{"formula": "(-111) facet of monoclinic HfO2 hydroxylated to 2.3 terminal and 2.3 bridging OH sites per nm²", "case": "band of the skeletal bend at S bonded to C and three O (the lower in wavenumber of 2 such; 2 modes per cell) at the reacting site after the step OH* + MeSO3H → O3SMe* + H2O, 1.3 nm² per periodic cell", "xc": "PBEsol", "remark": "not checked against measurements; the product may have lower forms", "IR intensity per cell with the field normal to the surface [km/mol]": 2.1}
{"formula": "pristine Mo(110)", "case": "band of the Ta-Cl stretch of Cl bonded to Mo and Ta (mixed with the symmetric Mo-Cl stretch of Cl bonded to three Mo; one mode per cell) at the reacting site after the step TaCl5 → TaCl4* + Cl*, 1.1 nm² per periodic cell", "xc": "r2SCAN+rVV10", "remark": "not checked against measurements; the product may have lower forms", "IR intensity per cell with the field normal to the surface [km/mol]": 2.2}
{"formula": "β-Si3N4(0001) with 6.0 NH2 and 6.0 NH per nm²", "case": "band of the rock of CH3 bonded to Si (mixed with the antisymmetric Si-C stretch of CH3 bonded to Si; the 3rd highest in wavenumber of 3 such; one mode per cell) at the reacting site after the step N-H* + SiMe3Cl → N-SiMe2Cl* + CH4, 1.5 nm² cell", "xc": "r2SCAN+rVV10", "remark": "not checked against measurements; the product may have lower forms", "IR intensity per cell with the field normal to the surface [km/mol]": 0.1}
{"formula": "pristine Al(111)", "case": "band of the Mo-Cl stretch of Cl bonded to Mo (mixed with the Al-Cl stretch of Cl bonded to Al and Mo; one mode per cell) at the reacting site after the step MoO2Cl2 → MoO2Cl* + Cl*, 1.1 nm² per periodic cell", "xc": "r2SCAN+rVV10", "remark": "not checked against measurements; this method's intensities are noisy here, and weak ones by twofold or more; the product may have lower forms", "IR intensity per cell with the field normal to the surface [km/mol]": 45}
{"formula": "α-cristobalite SiO2(101) with 4.9 single silanols per nm²", "case": "band of the symmetric N-C stretch of CH3 bonded to N (3 modes per cell) at the reacting site after the step Mg-O-H* + Hf(NMe2)4 → Mg-O-Hf(NMe2)3* + HNMe2 (earlier: MgCp2 binds at O-H and loses Cp as CpH, then H2O replaces the grafted group's Cp with OH, releasing CpH), 1.6 nm² cell", "xc": "r2SCAN+rVV10", "remark": "not checked against measurements; the product may have lower forms", "IR intensity per cell with the field normal to the surface [km/mol]": 42}
{"formula": "p(2×2) buckled-dimer reconstruction of clean Ge(100)", "case": "band of the antisymmetric C-H stretch of CH2 bonded to C and N (the lower in wavenumber of 2 such; one mode per cell) at the reacting site after the step Hf(NEtMe)4 → Hf(NEtMe)3* + NEtMe*, 1.3 nm² per periodic cell", "xc": "PBEsol", "remark": "not checked against measurements; another conformer than in r2SCAN+rVV10; the product may have lower forms; rough, from few k-points", "in-plane IR intensity per cell (x + y) [km/mol]": 31}
{"formula": "pristine Ru(0001)", "case": "band of the antisymmetric C-H stretch of CH3 bonded to Si (2 modes per cell) at the reacting site before the step SiMe3* → SiMe2* + Me* (earlier: SiMe3(NMe2) dissociates at its bond to NMe2), 1.0 nm² per periodic cell", "xc": "PBEsol", "remark": "not checked against measurements", "IR intensity per cell with the field normal to the surface [km/mol]": 2.5}
{"formula": "OH–Si(111) with one OH on every atop site", "case": "band of the skeletal bend at Mo bonded to Cl and three O (mixed with the torsion of OH bonded to Si; 2 modes per cell) at the reacting site after the step O-H* + MoO2Cl2 → O-MoO2Cl* + HCl, 1.2 nm² per periodic cell", "xc": "PBEsol", "remark": "not checked against measurements; an idealized termination; the product may have lower forms; rough, from few k-points", "in-plane IR intensity per cell (x + y) [km/mol]": 340}
{"formula": "amorphous InGaZnO4 with 6.9 OH per nm²", "case": "band of the Ga-O stretch of O bonded to Ga and Si (mixed with the antisymmetric Si-Cl stretch of Cl bonded to Si; the lower in wavenumber of 2 such; one mode per cell) at the reacting site after the step O-H* + O-Si(SiCl3)Cl2* → (O)2Si(SiCl3)Cl* + HCl (earlier: Si2Cl6 binds at O-H and loses Cl as HCl; SiCl3 = trichlorosilyl), 1.2 nm² cell", "xc": "rev-vdW-DF2", "remark": "not checked against measurements; one small patch, and a learned potential made the glass; the product may have lower forms", "IR intensity per cell with the field normal to the surface [km/mol]": 14}
{"formula": "amorphous Al2O3 with 7.2 OH per nm²", "case": "band of the bend of OH bonded to two Al (the highest in wavenumber of 4 such; one mode per cell) at the reacting site after the step O-H* + HfCl4 → O-HfCl3* + HCl, 1.1 nm² cell", "xc": "rev-vdW-DF2", "remark": "not checked against measurements; one small patch, and a learned potential made the glass; other bonds also changed, which the equation doesn't show; the product may have lower forms", "IR intensity per cell with the field normal to the surface [km/mol]": 4.5}
{"formula": "pristine Ir(111)", "case": "band of the skeletal bend at CH bonded to two C and Ir (mixed with the bend of CH bonded to two C and Ir; skeletal bend at Ir bonded to two C and 9 Ir; the highest in wavenumber of 4 such; 2 modes per cell) at the reacting site after the step RuCp2 → Ru(C5H5)* + C5H5*, 1.0 nm² per periodic cell", "xc": "PBEsol", "remark": "not checked against measurements; the product may have lower forms", "IR intensity per cell with the field normal to the surface [km/mol]": 0.1}
{"formula": "pristine W(110)", "case": "band of the C-H stretch of CH bonded to two C and two W (mixed with the C-H stretch of CH bonded to two C and W; 2 modes per cell) at the reacting site after the step RuCp2 → Ru(C5H5)* + C5H5*, 1.1 nm² per periodic cell", "xc": "r2SCAN+rVV10", "remark": "not checked against measurements; the product may have lower forms", "IR intensity per cell with the field normal to the surface [km/mol]": 0.1}
{"formula": "Si0.5Ge0.5(100) bearing OH at the Si end and H at the Ge end of each dimer, zigzagging along the dimer row", "case": "band of the Si-O stretch of OH bonded to Si (mixed with the bend of OH bonded to Si; motion of the slab's own bonds; the higher in wavenumber of 2 such; 3 modes per cell), 1.2 nm² per periodic cell", "xc": "rev-vdW-DF2", "remark": "not checked against measurements; one random arrangement of the alloy", "IR intensity per cell with the field normal to the surface [km/mol]": 11}